We ran r2SCAN, against HSE06's band edges on Na_{i} in orthorhombic zinc tantalate and found that its E_C − E_D is 0.29 eV and its trap depth of the deepest defect level, relative to the nearest band edge is 0.29 eV.
When Cu6 Nb1 Ta1 Te8 [#115] is calculated with r2SCAN+rVV10, the B_0 is 38 GPa.
When the (301) surface of Fe1 Ir8 [#139] is calculated with RPBE, the RPBE adsorption energy of H is -0.41 eV, the RPBE adsorption energy of O is 0.57 eV and the DFT-RPBE ΔΔE_ads(H − O) is -0.98 eV.
When Cr1 Mo1 P2 [#31] is calculated with DFT (r2SCAN), the magnetization M is 0.00 μB/atom.